Simulation summary

tetragonal MgSm₂Y (P4mm) | GGA-PBEsol | a-axis lattice constant 3.696 Å | c 8.980 Å | crystallographic density Dx 5.602 g cm⁻³ | average nearest-neighbor distance 3.352 Å